| formula | space group | functional | remark | result |
|---|---|---|---|---|
| orthorhombic Li2V(PO4)F2 | No. 33 | r²SCAN+U | the magnetic order is undecided | largest atomic magnetic moment 1.50 μB; net magnetization 0.22 T; energy gain of the FM state over the most stable alternative spin configuration 0.0 meV per magnetic atom |
| orthorhombic BaCaSi | No. 62 | HSE | - | calculated bandgap 0.64 eV |
| trigonal TiCr3Al2(10-10) slab | No. 164 | r²SCAN | - | surface energy σ 1.99 J/m2 |
| hexagonal Ca7Ni13 | No. 187 | r²SCAN | the magnetic order is undecided | largest atomic magnetic moment 0.35 μB; net magnetization 0.07 T; magnitude of the spin polarization at the Fermi level 23 %; energy gain of the FM state over the most stable alternative spin configuration 0.0 meV per magnetic atom |